First-principles data

At the HSE06 level, N at a substitutional site (N_C) in a sheet of carbon (+1.5% in-plane biaxial strain, 5.56% N doping) shows a calculated energy separation between the highest filled and lowest empty states of 0.000 eV.
According to r2SCAN, the (111) surface of vacancy-ordered double perovskite Rb2SnBr6 [Fm-3m] (18.4 Å film) has a mean nearest-neighbour (NN) spacing of 2.865 Å, a slab thickness between the outermost nuclei of 15.46 Å and a shortest interatomic distance d_min of 2.612 Å.
At the revPBE+D3(BJ) level, AsIn2Sb(11-20) surface [P3m1, no. 156] (film thickness 4.5 Å) shows a conduction band minimum below the vacuum level of 3.45 eV.
At the PBE0@PBE level, Al2As3Ga2N [Cm, no. 8] shows a calculated electronic band gap of 1.73 eV.
At the PBEsol level, AgLiMg2(110) surface [Fm-3m, no. 225] (film thickness 4.7 Å) (remark: doubtful: it includes the strain energy of another functional's geometry) shows a surface energy per unit area of 0.91 J/m2.
Experiment gives ZrSiO4 (phase not stated) a formation enthalpy of -2033.4 kJ/mol (298 K). At the PBE level, zirconium(IV) silicate [P2, no. 3] (remark: doubtful: it includes the strain energy of another functional's geometry) shows a formation energy per atom of -3.00 eV per atom.
At the BLYP level, AlInN2(110) surface [I-42d, no. 122] (film thickness 9.9 Å) shows an ionization potential of 5.06 eV.
Measurements on the (110) surface of AlSb (F-43m) find a work function of 4.86 eV (single crystal, (110) face, p-type, cleaved facet). According to r2SCAN, aluminium antimonide(110) surface (film thickness 6.5 Å) has a work function Φ of 5.08 eV.